Relaxed structures from a DFT study of interstitial B at the Si core of the basal 90° Shockley partial in SiC (P63mc)

They can include metastable forms and reference structures, such as a clean host or a free molecule. Learned potentials proposed many of the starting structures, and made any amorphous part.

The defect in the dipole's cell (BC448Si448, charge -3), relaxed in r2SCAN:
897
Lattice="19.5527 -20.1928 -1.5565 17.7566 20.1928 1.5522 0 0 12.3107" pbc="T T T"
C 8.893 -5.502 -0.064
C 17.575 -17.971 -0.005
Si 19.365 -17.345 -0.001
C 19.455 -15.449 -0.006
Si 15.94 -14.805 -0.005
Si 21.245 -14.824 -0.01
C 15.975 -12.91 -0.008
C 21.293 -12.918 -0.012
Si 14.211 -12.282 -0.009
Si 19.52 -12.289 -0.011
Si 24.859 -12.308 -0.02
C 14.208 -10.405 -0.012
C 19.527 -10.393 -0.012
C 24.87 -10.395 -0.016
Si 12.434 -9.794 -0.014
Si 17.749 -9.767 -0.011
Si 28.435 -9.767 -0.016
Si 23.091 -9.749 -0.014
C 12.415 -7.919 -0.02
C 17.727 -7.872 -0.012
C 23.086 -7.835 -0.013
C 28.45 -7.844 -0.009
Si 8.887 -7.351 -0.036
Si 14.177 -7.285 -0.013
Si 19.498 -7.236 -0.012
Si 24.871 -7.185 -0.015
Si 30.249 -7.235 -0.005
C 14.136 -5.407 -0.011
C 19.447 -5.346 -0.012
C 24.854 -5.271 -0.014
C 30.293 -5.344 0.003
Si 10.649 -4.886 -0.021
Si 5.411 -4.808 -0.021
Si 15.881 -4.748 -0.009
Si 21.216 -4.695 -0.016
Si 32.102 -4.715 -0.001
Si 26.653 -4.593 0.012
C 10.655 -3.055 -0.011
C 5.492 -2.924 -0.018
C 15.778 -2.858 -0.003
C 21.097 -2.801 -0.021
C 32.208 -2.818 0.006
Si 13.993 -2.253 0
Si 3.79 -2.233 0.013
Si 19.274 -2.192 -0.011
Si 30.423 -2.162 -0.015
Si 24.701 -2.07 -0.03
C 13.779 -0.367 0.024
C 19.039 -0.308 -0.005
C 30.714 -0.267 0
C 36.011 -0.312 0.005
C 26.629 -2.647 0.055
C 4.051 -0.344 0.075
Si 11.984 0.23 0.069
Si 5.927 0.25 0.125
Si 27.312 0.54 0.415
Si 9.399 0.209 1.2
C 8.073 -3.025 1.362
Si 25.116 0.533 1.358
C 8.957 2.096 1.413
C 20.228 -17.981 1.539
Si 22.032 -17.363 1.541
C 22.12 -15.464 1.532
C 16.808 -15.435 1.533
Si 18.587 -14.814 1.532
Si 23.921 -14.849 1.523
C 13.328 -12.886 1.531
C 18.632 -12.913 1.529
C 23.962 -12.935 1.521
Si 16.864 -12.286 1.529
Si 22.187 -12.293 1.526
C 11.552 -10.411 1.526
C 16.865 -10.399 1.527
C 22.197 -10.388 1.525
C 27.542 -10.411 1.522
Si 9.777 -9.806 1.522
Si 15.09 -9.78 1.527
Si 20.416 -9.758 1.527
Si 25.764 -9.751 1.523
C 9.768 -7.941 1.51
C 15.067 -7.895 1.525
C 20.399 -7.856 1.527
C 25.768 -7.828 1.526
Si 11.534 -7.325 1.524
Si 16.831 -7.257 1.527
Si 22.178 -7.215 1.525
Si 27.556 -7.185 1.528
C 6.26 -5.453 1.515
C 11.514 -5.464 1.527
C 16.78 -5.371 1.528
C 22.135 -5.318 1.524
C 27.57 -5.266 1.539
Si 8.033 -4.873 1.456
Si 13.248 -4.787 1.527
Si 18.536 -4.723 1.527
Si 23.915 -4.654 1.518
Si 29.399 -4.668 1.533
C 2.892 -2.872 1.544
C 13.172 -2.898 1.539
C 18.419 -2.831 1.528
C 23.807 -2.758 1.507
C 29.478 -2.772 1.542
Si 6.373 -2.353 1.527
Si 11.399 -2.309 1.524
Si 16.615 -2.216 1.537
Si 21.959 -2.164 1.518
Si 33.14 -2.186 1.544
C 21.675 -0.284 1.524
C 33.385 -0.295 1.534
Si 19.881 0.332 1.535
Si 35.171 0.331 1.541
C 14.368 2.177 1.547
C 19.705 2.227 1.538
C 24.902 2.388 1.534
Si 5.173 2.8 1.543
Si 10.739 2.757 1.515
Si 16.139 2.821 1.542
Si 21.448 2.874 1.536
C 5.248 4.7 1.537
C 10.683 4.659 1.529
C 16.059 4.712 1.539
C 21.383 4.761 1.542
Si 7.053 5.307 1.51
Si 12.463 5.313 1.536
Si 17.828 5.356 1.539
C 7.084 7.23 1.526
C 12.446 7.222 1.539
C 17.796 7.252 1.54
C 23.112 7.297 1.547
C 28.425 7.322 1.545
Si 10.656 7.849 1.537
Si 16.011 7.867 1.541
Si 21.337 7.895 1.542
Si 26.651 7.916 1.546
C 10.661 9.763 1.542
C 16.008 9.761 1.543
C 21.328 9.772 1.541
C 26.646 9.779 1.537
Si 14.23 10.395 1.544
Si 19.557 10.399 1.542
Si 24.87 10.387 1.538
C 14.257 12.298 1.549
C 19.574 12.288 1.545
C 24.869 12.254 1.534
Si 16.043 12.925 1.548
Si 21.349 12.903 1.542
C 21.393 14.782 1.544
Si 27.689 -2.074 1.602
C 11.151 -0.423 1.59
C 1.343 -0.319 1.557
C 16.383 -0.331 1.555
Si 3.147 0.308 1.573
Si 14.562 0.284 1.581
Si 29.95 0.371 1.571
C 3.347 2.195 1.555
C 30.075 2.278 1.568
Si 31.851 2.881 1.553
Si 26.646 3.002 1.602
C 31.919 4.772 1.55
C 26.654 4.86 1.578
Si 23.134 5.42 1.551
Si 28.422 5.454 1.552
C 16.104 14.815 1.553
Si 17.896 15.448 1.552
C 18.011 17.341 1.56
Si 16.263 17.989 1.561
C 6.741 -0.519 1.762
C 28.189 -0.236 1.855
C 8.274 -0.524 2.474
Si 8.81 -2.352 2.905
Si 8.887 -7.337 3.044
C 8.882 -5.478 3.019
Si 10.623 -4.83 3.048
Si 24.696 -2.107 3.028
C 24.409 -0.223 2.973
Si 22.552 0.366 3.031
Si 7.931 2.723 2.97
C 7.952 4.644 3.027
C 17.573 -17.969 3.076
Si 19.364 -17.343 3.075
C 19.454 -15.448 3.072
Si 15.953 -14.789 3.073
Si 21.243 -14.824 3.07
C 15.983 -12.9 3.07
C 21.292 -12.918 3.065
Si 14.214 -12.283 3.071
Si 19.52 -12.289 3.068
Si 24.861 -12.309 3.058
C 14.21 -10.407 3.068
C 19.526 -10.393 3.067
C 24.871 -10.395 3.062
Si 12.437 -9.798 3.065
Si 17.748 -9.768 3.067
Si 23.09 -9.751 3.064
Si 28.434 -9.762 3.062
C 12.422 -7.928 3.059
C 17.725 -7.874 3.066
C 23.082 -7.839 3.065
C 28.447 -7.834 3.07
Si 14.179 -7.286 3.062
Si 19.497 -7.239 3.066
Si 24.866 -7.191 3.064
Si 30.242 -7.213 3.076
C 14.139 -5.408 3.062
C 19.445 -5.349 3.066
C 24.842 -5.281 3.061
C 30.275 -5.299 3.088
Si 5.411 -4.814 3.065
Si 15.882 -4.747 3.068
Si 21.213 -4.7 3.063
Si 32.098 -4.706 3.079
Si 26.635 -4.614 3.066
C 5.497 -2.939 3.074
C 10.578 -2.937 3.054
C 15.775 -2.855 3.073
C 21.093 -2.809 3.059
C 32.197 -2.812 3.09
C 26.584 -2.686 3.067
Si 3.785 -2.243 3.083
Si 13.984 -2.247 3.082
Si 19.273 -2.196 3.066
Si 30.426 -2.115 3.083
C 13.693 -0.368 3.136
C 3.968 -0.35 3.115
C 19.036 -0.312 3.067
C 30.838 -0.251 3.067
C 36.011 -0.308 3.091
Si 5.757 0.247 3.149
Si 0.506 0.324 3.103
Si 17.237 0.311 3.081
Si 32.578 0.354 3.079
C 6.06 2.134 3.07
C 11.649 2.118 3.084
C 17.054 2.206 3.078
C 32.709 2.25 3.089
C 22.34 2.256 3.071
Si 13.438 2.78 3.087
Si 18.809 2.846 3.074
Si 24.061 2.931 3.085
Si 34.486 2.866 3.086
Si 29.274 2.991 3.101
C 13.37 4.679 3.078
C 18.73 4.734 3.076
C 24.02 4.809 3.093
C 29.297 4.849 3.088
Si 9.753 5.276 3.064
Si 15.149 5.333 3.079
Si 20.489 5.38 3.078
Si 31.071 5.429 3.088
Si 25.773 5.455 3.104
C 9.762 7.204 3.074
C 15.122 7.235 3.08
C 20.457 7.269 3.079
C 25.764 7.322 3.09
Si 7.981 7.861 3.069
Si 13.333 7.854 3.08
Si 18.679 7.88 3.079
Si 23.99 7.913 3.084
Si 29.313 7.915 3.084
C 13.336 9.757 3.083
C 18.672 9.766 3.081
C 23.984 9.779 3.078
Si 11.556 10.406 3.085
Si 16.898 10.397 3.082
Si 22.211 10.397 3.079
C 11.58 12.32 3.094
C 16.922 12.293 3.086
C 22.219 12.275 3.08
Si 13.373 12.938 3.09
Si 18.701 12.919 3.085
Si 23.993 12.873 3.073
C 13.429 14.833 3.096
C 18.759 14.805 3.089
Si 20.541 15.43 3.086
Si 15.233 15.459 3.094
C 15.348 17.353 3.101
Si 18.914 17.981 3.099
Si 11.815 0.219 3.184
C 27.519 2.382 3.154
Si 27.887 0.572 3.496
Si 8.331 0.219 4.296
C 8.059 -3.005 4.495
Si 29.982 0.536 4.52
C 8.785 2.084 4.503
C 20.223 -17.979 4.616
Si 22.031 -17.356 4.615
C 22.118 -15.461 4.607
C 16.805 -15.439 4.613
Si 23.917 -14.851 4.599
Si 18.587 -14.813 4.612
C 13.325 -12.894 4.61
C 18.631 -12.913 4.608
C 23.962 -12.936 4.597
Si 16.864 -12.286 4.61
Si 22.186 -12.294 4.603
C 11.552 -10.412 4.604
C 16.864 -10.399 4.608
C 22.196 -10.39 4.604
C 27.541 -10.41 4.597
Si 9.777 -9.807 4.598
Si 15.09 -9.779 4.606
Si 20.415 -9.759 4.605
Si 25.763 -9.75 4.601
C 9.769 -7.943 4.583
C 15.067 -7.893 4.604
C 20.399 -7.856 4.605
C 25.765 -7.826 4.604
Si 11.533 -7.323 4.589
Si 16.83 -7.257 4.605
Si 22.178 -7.216 4.604
Si 27.551 -7.179 4.608
C 6.261 -5.459 4.597
C 11.512 -5.459 4.581
C 16.779 -5.372 4.606
C 22.135 -5.319 4.603
C 27.546 -5.247 4.618
Si 8.024 -4.864 4.555
Si 13.254 -4.798 4.601
Si 18.536 -4.724 4.606
Si 23.916 -4.659 4.601
Si 29.35 -4.608 4.611
C 2.895 -2.866 4.625
C 13.186 -2.919 4.61
C 18.419 -2.833 4.606
C 23.82 -2.754 4.59
C 29.35 -2.633 4.615
Si 11.419 -2.362 4.624
Si 6.377 -2.293 4.609
Si 16.617 -2.216 4.612
Si 21.96 -2.165 4.594
Si 33.14 -2.181 4.619
C 16.394 -0.332 4.617
C 21.689 -0.284 4.566
C 33.378 -0.291 4.631
Si 14.586 0.286 4.635
Si 19.883 0.331 4.593
Si 35.166 0.334 4.633
Si 25.096 0.396 4.579
C 3.361 2.19 4.639
C 14.383 2.179 4.619
C 19.704 2.225 4.609
C 24.941 2.299 4.621
C 30.141 2.392 4.635
Si 10.669 2.685 4.595
Si 5.191 2.784 4.633
Si 16.145 2.824 4.616
Si 21.448 2.871 4.607
Si 31.893 2.93 4.631
C 10.65 4.619 4.609
C 5.254 4.69 4.617
C 16.063 4.714 4.615
C 21.381 4.759 4.614
C 26.651 4.848 4.645
C 31.941 4.806 4.626
Si 7.06 5.295 4.587
Si 12.445 5.292 4.615
Si 17.83 5.358 4.615
Si 23.13 5.424 4.618
Si 28.422 5.446 4.634
C 7.086 7.223 4.604
C 12.438 7.211 4.616
C 17.796 7.253 4.617
C 23.109 7.3 4.619
C 28.425 7.317 4.625
Si 10.653 7.849 4.614
Si 16.011 7.868 4.618
Si 21.335 7.897 4.618
Si 26.651 7.92 4.624
C 10.659 9.764 4.619
C 16.009 9.761 4.621
C 21.327 9.773 4.618
C 26.646 9.78 4.614
Si 14.231 10.397 4.621
Si 19.556 10.399 4.62
Si 24.871 10.391 4.615
C 14.259 12.3 4.626
C 19.574 12.287 4.623
C 24.87 12.26 4.611
Si 16.045 12.926 4.626
Si 21.348 12.902 4.62
C 16.106 14.817 4.631
C 21.392 14.78 4.623
Si 17.898 15.45 4.63
C 18.014 17.345 4.639
Si 16.264 17.992 4.64
Si 27.382 -2.065 4.664
C 6.589 -0.401 4.69
C 1.357 -0.318 4.653
Si 3.173 0.303 4.672
Si 26.654 2.987 4.664
C 11.021 -0.535 4.833
C 26.858 -0.233 4.792
C 9.48 -0.553 5.511
Si 8.976 -2.382 5.969
Si 21.244 -14.825 6.147
C 15.974 -12.911 6.147
C 21.292 -12.919 6.144
Si 14.21 -12.284 6.148
Si 19.52 -12.29 6.146
Si 24.859 -12.309 6.135
C 14.208 -10.407 6.144
C 19.526 -10.394 6.145
C 24.869 -10.395 6.139
Si 12.434 -9.794 6.142
Si 17.749 -9.768 6.146
Si 23.089 -9.751 6.142
Si 28.435 -9.765 6.137
C 12.415 -7.919 6.136
C 17.726 -7.873 6.145
C 23.081 -7.839 6.143
C 28.449 -7.84 6.141
Si 8.887 -7.351 6.12
Si 14.177 -7.285 6.142
Si 19.497 -7.238 6.145
Si 24.864 -7.191 6.144
Si 30.242 -7.215 6.136
C 8.893 -5.502 6.092
C 14.136 -5.407 6.145
C 19.446 -5.347 6.144
C 24.839 -5.281 6.148
C 30.274 -5.301 6.133
Si 10.649 -4.886 6.135
Si 5.411 -4.808 6.135
Si 15.882 -4.748 6.146
Si 21.215 -4.698 6.142
Si 32.092 -4.7 6.146
C 10.655 -3.055 6.144
C 5.492 -2.924 6.138
C 21.097 -2.804 6.138
C 32.179 -2.798 6.145
Si 19.273 -2.194 6.143
Si 30.393 -2.116 6.14
C 19.035 -0.31 6.137
C 24.226 -0.243 6.096
C 30.675 -0.226 6.114
Si 22.474 0.359 6.121
Si 32.507 0.361 6.146
C 11.675 2.121 6.14
C 22.325 2.258 6.142
Si 7.939 2.722 6.093
Si 13.451 2.793 6.149
Si 18.806 2.844 6.15
Si 24.044 2.947 6.141
C 7.954 4.645 6.125
C 24.014 4.819 6.148
Si 9.754 5.281 6.143
Si 7.981 7.862 6.145
C 17.567 -17.972 6.156
Si 19.361 -17.346 6.158
C 19.453 -15.451 6.151
Si 15.938 -14.806 6.151
Si 26.631 -4.622 6.18
C 15.779 -2.858 6.152
C 26.575 -2.693 6.234
Si 13.993 -2.253 6.155
Si 3.791 -2.232 6.169
Si 24.651 -2.105 6.167
C 13.778 -0.367 6.179
C 4.051 -0.344 6.232
C 36.005 -0.309 6.171
Si 11.984 0.23 6.224
Si 0.492 0.325 6.18
Si 17.228 0.31 6.156
C 6.091 2.142 6.185
C 17.05 2.205 6.155
C 32.697 2.248 6.169
C 27.491 2.368 6.213
Si 29.26 2.943 6.181
Si 34.478 2.86 6.169
C 13.376 4.686 6.153
C 18.729 4.733 6.152
C 29.287 4.818 6.174
Si 15.152 5.336 6.153
Si 20.488 5.38 6.152
Si 31.062 5.415 6.166
Si 25.769 5.46 6.171
C 9.762 7.207 6.151
C 15.123 7.237 6.156
C 20.458 7.269 6.155
C 25.763 7.325 6.163
Si 13.333 7.854 6.154
Si 18.679 7.88 6.157
Si 23.989 7.914 6.157
Si 29.313 7.916 6.162
C 13.336 9.758 6.158
C 18.672 9.766 6.159
C 23.983 9.78 6.154
Si 11.556 10.407 6.158
Si 16.898 10.397 6.16
Si 22.211 10.397 6.157
C 11.581 12.321 6.162
C 16.923 12.293 6.164
C 22.219 12.274 6.157
Si 13.374 12.941 6.165
Si 18.702 12.92 6.163
Si 23.994 12.87 6.152
C 13.429 14.836 6.17
C 18.76 14.807 6.167
Si 20.542 15.433 6.165
Si 15.233 15.46 6.17
C 15.346 17.355 6.176
Si 18.917 17.982 6.181
Si 5.927 0.25 6.281
Si 27.144 0.546 6.477
Si 9.399 0.209 7.356
C 8.074 -3.025 7.517
Si 8.033 -4.873 7.612
Si 25.034 0.559 7.586
C 8.957 2.096 7.568
C 20.225 -17.983 7.696
Si 22.03 -17.364 7.697
C 22.119 -15.465 7.688
C 16.799 -15.442 7.69
Si 18.581 -14.818 7.689
Si 23.92 -14.849 7.678
C 13.326 -12.894 7.687
C 18.629 -12.916 7.685
C 23.962 -12.936 7.677
Si 16.861 -12.291 7.686
Si 22.186 -12.293 7.682
C 11.552 -10.413 7.682
C 16.864 -10.402 7.684
C 22.197 -10.389 7.682
C 27.543 -10.412 7.675
Si 9.776 -9.807 7.678
Si 15.09 -9.781 7.683
Si 20.416 -9.758 7.683
Si 25.764 -9.753 7.679
C 9.768 -7.942 7.666
C 15.068 -7.896 7.68
C 20.399 -7.856 7.683
C 25.768 -7.831 7.681
Si 11.534 -7.326 7.68
Si 16.831 -7.257 7.683
Si 22.178 -7.215 7.683
Si 27.558 -7.195 7.685
C 6.26 -5.454 7.671
C 11.514 -5.464 7.683
C 16.78 -5.371 7.684
C 22.134 -5.318 7.683
C 27.574 -5.286 7.69
Si 13.248 -4.787 7.683
Si 18.536 -4.723 7.684
Si 23.915 -4.653 7.691
Si 29.4 -4.677 7.69
C 2.891 -2.872 7.699
C 13.172 -2.898 7.694
C 18.419 -2.83 7.684
C 23.804 -2.758 7.702
C 29.476 -2.779 7.695
Si 6.373 -2.353 7.683
Si 11.4 -2.309 7.68
Si 16.615 -2.215 7.692
Si 21.954 -2.161 7.684
Si 33.126 -2.185 7.693
Si 27.68 -2.117 7.742
C 11.151 -0.423 7.745
C 1.343 -0.319 7.715
C 16.383 -0.33 7.707
C 21.642 -0.283 7.657
C 33.335 -0.292 7.696
Si 3.146 0.308 7.73
Si 14.563 0.284 7.734
Si 19.864 0.332 7.677
Si 35.145 0.332 7.702
Si 29.932 0.381 7.703
C 3.347 2.195 7.711
C 14.368 2.177 7.702
C 19.699 2.228 7.685
C 30.073 2.275 7.718
C 24.88 2.419 7.697
Si 5.173 2.8 7.699
Si 10.739 2.757 7.67
Si 16.139 2.821 7.695
Si 21.44 2.878 7.682
Si 31.849 2.881 7.709
Si 26.629 3.032 7.725
C 5.247 4.7 7.693
C 10.683 4.659 7.684
C 16.06 4.712 7.694
C 21.38 4.764 7.689
C 31.917 4.771 7.706
C 26.649 4.876 7.716
Si 7.053 5.307 7.665
Si 12.463 5.313 7.691
Si 17.829 5.356 7.693
Si 23.131 5.424 7.692
Si 28.423 5.453 7.709
C 7.084 7.23 7.68
C 12.446 7.222 7.694
C 17.796 7.252 7.695
C 23.111 7.301 7.694
C 28.426 7.321 7.701
Si 10.655 7.848 7.691
Si 16.011 7.867 7.696
Si 21.336 7.896 7.694
Si 26.651 7.917 7.703
C 10.66 9.763 7.694
C 16.008 9.761 7.698
C 21.327 9.773 7.696
C 26.646 9.78 7.692
Si 14.23 10.396 7.698
Si 19.557 10.4 7.698
Si 24.869 10.387 7.693
C 14.258 12.299 7.701
C 19.574 12.288 7.7
C 24.869 12.254 7.689
Si 16.044 12.926 7.702
Si 21.349 12.903 7.698
C 16.105 14.817 7.707
C 21.393 14.782 7.7
Si 17.896 15.449 7.707
C 18.011 17.342 7.715
Si 16.262 17.992 7.716
C 28.181 -0.255 7.762
C 6.742 -0.52 7.917
C 8.274 -0.525 8.629
Si 8.81 -2.352 9.06
C 24.253 -0.193 9.128
Si 7.931 2.723 9.125
C 17.565 -17.973 9.231
Si 19.358 -17.345 9.229
C 19.451 -15.45 9.227
Si 15.939 -14.804 9.229
Si 21.241 -14.825 9.225
C 15.976 -12.91 9.226
C 21.291 -12.918 9.221
Si 14.211 -12.287 9.226
Si 19.518 -12.29 9.223
Si 24.861 -12.31 9.213
C 14.21 -10.41 9.223
C 19.526 -10.394 9.222
C 24.871 -10.396 9.218
Si 12.436 -9.799 9.22
Si 17.748 -9.769 9.222
Si 28.435 -9.767 9.217
Si 23.091 -9.75 9.22
C 12.422 -7.929 9.214
C 17.726 -7.874 9.222
C 23.086 -7.837 9.221
C 28.45 -7.846 9.224
Si 8.886 -7.338 9.2
Si 14.179 -7.286 9.218
Si 19.498 -7.237 9.222
Si 24.871 -7.188 9.221
Si 30.248 -7.237 9.22
C 8.882 -5.479 9.174
C 14.139 -5.408 9.218
C 19.445 -5.346 9.223
C 24.857 -5.278 9.221
C 30.292 -5.347 9.221
Si 5.411 -4.814 9.22
Si 10.622 -4.83 9.203
Si 15.881 -4.746 9.223
Si 21.214 -4.696 9.221
Si 32.101 -4.717 9.229
Si 26.663 -4.619 9.225
C 5.497 -2.94 9.229
C 10.578 -2.937 9.21
C 15.776 -2.854 9.229
C 21.091 -2.804 9.221
C 32.208 -2.821 9.233
C 26.655 -2.698 9.233
Si 3.785 -2.243 9.238
Si 13.984 -2.247 9.238
Si 19.271 -2.192 9.224
Si 24.739 -2.052 9.227
C 19.03 -0.308 9.221
C 35.999 -0.309 9.243
Si 17.235 0.312 9.236
Si 22.475 0.375 9.177
Si 27.497 0.584 9.246
C 6.06 2.134 9.225
C 11.65 2.118 9.239
C 17.053 2.207 9.232
C 32.684 2.237 9.249
C 22.308 2.27 9.22
Si 13.439 2.78 9.242
Si 18.807 2.847 9.227
Si 34.469 2.858 9.246
Si 24.019 2.974 9.237
C 7.952 4.644 9.182
C 13.371 4.679 9.233
C 18.731 4.735 9.231
C 24.006 4.838 9.238
C 29.292 4.829 9.245
Si 9.753 5.276 9.22
Si 15.15 5.333 9.234
Si 20.49 5.381 9.231
Si 31.064 5.418 9.245
C 9.763 7.204 9.229
C 15.123 7.235 9.235
C 20.459 7.27 9.234
C 25.765 7.321 9.245
Si 7.981 7.861 9.223
Si 13.334 7.854 9.235
Si 18.68 7.88 9.234
Si 23.99 7.911 9.237
Si 29.313 7.912 9.241
C 13.336 9.757 9.237
C 18.672 9.766 9.236
C 23.983 9.777 9.233
Si 11.556 10.406 9.232
Si 16.898 10.397 9.237
Si 22.211 10.396 9.235
C 11.58 12.319 9.231
C 16.922 12.293 9.241
C 22.219 12.274 9.235
Si 13.372 12.94 9.238
Si 18.701 12.919 9.24
Si 23.993 12.872 9.228
C 13.426 14.836 9.239
C 18.758 14.806 9.244
Si 20.541 15.43 9.241
Si 15.229 15.461 9.244
C 15.338 17.358 9.248
Si 30.429 -2.166 9.254
C 3.97 -0.35 9.27
C 13.695 -0.367 9.292
C 30.718 -0.268 9.257
Si 5.758 0.247 9.304
Si 11.816 0.22 9.339
Si 0.5 0.323 9.257
Si 32.505 0.343 9.251
C 27.492 2.415 9.254
Si 29.258 2.963 9.254
Si 25.77 5.453 9.259
Si 18.913 17.981 9.255
C 26.542 -0.174 10.496
Si 8.332 0.219 10.452
C 9.769 -7.944 10.738
Si 11.533 -7.323 10.744
C 11.512 -5.459 10.736
Si 8.024 -4.864 10.71
C 8.059 -3.005 10.65
C 23.834 -2.743 10.746
C 21.659 -0.276 10.734
Si 24.955 0.505 10.707
C 8.786 2.084 10.658
Si 7.061 5.295 10.742
C 20.224 -17.98 10.768
Si 22.032 -17.356 10.769
C 22.119 -15.461 10.762
C 16.801 -15.443 10.768
Si 23.918 -14.851 10.754
Si 18.584 -14.815 10.766
C 13.324 -12.897 10.765
C 18.629 -12.914 10.763
C 23.962 -12.936 10.752
Si 16.861 -12.289 10.764
Si 22.187 -12.293 10.758
C 11.552 -10.414 10.758
C 16.864 -10.401 10.762
C 22.197 -10.389 10.759
C 27.542 -10.413 10.754
Si 9.777 -9.809 10.753
Si 15.09 -9.779 10.76
Si 20.417 -9.757 10.76
Si 25.765 -9.751 10.756
C 15.067 -7.893 10.758
C 20.402 -7.854 10.76
C 25.769 -7.83 10.759
Si 16.83 -7.257 10.76
Si 22.182 -7.211 10.759
Si 27.556 -7.186 10.766
C 6.26 -5.46 10.752
C 16.779 -5.371 10.762
C 22.143 -5.312 10.758
C 27.571 -5.265 10.776
Si 13.254 -4.798 10.757
Si 18.536 -4.722 10.761
Si 29.411 -4.69 10.767
Si 23.929 -4.645 10.754
C 2.894 -2.866 10.779
C 13.186 -2.919 10.766
C 18.418 -2.83 10.763
C 29.492 -2.828 10.772
Si 11.419 -2.362 10.779
Si 6.377 -2.293 10.764
Si 16.616 -2.215 10.768
Si 21.967 -2.153 10.75
Si 33.139 -2.193 10.776
Si 27.628 -2.108 10.813
C 6.589 -0.402 10.845
C 1.357 -0.319 10.803
C 16.396 -0.33 10.775
C 33.357 -0.3 10.78
Si 3.173 0.303 10.825
Si 14.588 0.286 10.792
Si 19.87 0.333 10.756
Si 35.152 0.33 10.783
Si 29.857 0.435 10.79
C 3.361 2.19 10.794
C 14.384 2.18 10.775
C 19.696 2.228 10.767
C 30.075 2.314 10.794
C 24.866 2.379 10.769
Si 10.67 2.685 10.751
Si 5.191 2.784 10.788
Si 16.147 2.824 10.773
Si 21.437 2.878 10.765
Si 26.625 2.949 10.824
Si 31.846 2.89 10.789
C 10.651 4.619 10.764
C 5.255 4.69 10.772
C 16.064 4.714 10.771
C 21.379 4.765 10.772
C 26.649 4.828 10.797
C 31.921 4.777 10.784
Si 12.446 5.292 10.77
Si 17.832 5.358 10.771
Si 23.128 5.431 10.779
Si 28.417 5.434 10.79
C 7.087 7.223 10.759
C 12.439 7.21 10.771
C 17.798 7.253 10.773
C 23.108 7.304 10.777
C 28.424 7.31 10.78
Si 10.654 7.848 10.768
Si 16.012 7.867 10.773
Si 21.335 7.897 10.774
Si 26.652 7.915 10.781
C 10.661 9.763 10.772
C 16.009 9.761 10.775
C 21.326 9.773 10.774
C 26.646 9.777 10.77
Si 14.23 10.397 10.775
Si 19.556 10.399 10.775
Si 24.871 10.388 10.771
C 14.256 12.301 10.778
C 19.573 12.287 10.778
C 24.87 12.258 10.766
Si 16.042 12.927 10.779
Si 21.347 12.901 10.775
C 16.103 14.818 10.783
C 21.392 14.78 10.778
Si 17.895 15.45 10.784
C 18.009 17.345 10.792
Si 16.258 17.991 10.792
C 11.022 -0.535 10.989
B 28.028 -0.229 11.074
C 9.48 -0.553 11.666
Si 8.976 -2.382 12.124
C 24.208 -0.22 12.245
Si 7.939 2.722 12.248
Si 0.494 0.324 12.329
Si 17.23 0.311 12.319
Si 32.515 0.343 12.317
Si 22.466 0.369 12.283
C 6.092 2.142 12.34
C 11.675 2.121 12.295
C 17.051 2.205 12.314
C 32.686 2.236 12.323
C 22.314 2.266 12.305
Si 13.452 2.793 12.305
Si 18.807 2.844 12.31
Si 29.24 2.937 12.342
Si 34.469 2.855 12.322
Si 24.03 2.968 12.308
C 7.955 4.646 12.281
C 13.376 4.686 12.309
C 18.73 4.733 12.311
C 24.01 4.832 12.319
C 29.286 4.816 12.33
Si 9.754 5.282 12.298
Si 15.153 5.335 12.309
Si 20.49 5.38 12.312
Si 25.776 5.444 12.333
Si 31.058 5.411 12.322
C 9.763 7.207 12.306
C 15.124 7.236 12.311
C 20.459 7.269 12.314
C 25.767 7.315 12.32
Si 7.981 7.861 12.301
Si 13.334 7.853 12.309
Si 18.679 7.88 12.313
Si 23.992 7.908 12.317
Si 29.312 7.913 12.316
C 13.337 9.755 12.313
C 18.672 9.766 12.314
C 23.984 9.776 12.311
Si 11.558 10.402 12.313
Si 16.897 10.397 12.315
Si 22.212 10.395 12.312
C 11.582 12.311 12.318
C 16.921 12.294 12.318
C 22.219 12.273 12.313
Si 13.373 12.935 12.32
Si 18.7 12.92 12.317
Si 23.994 12.869 12.307
C 13.43 14.83 12.324
C 18.758 14.807 12.321
Si 20.541 15.433 12.32
Si 15.232 15.457 12.325
C 15.348 17.352 12.331
Si 18.915 17.982 12.335
C 27.476 2.389 12.391
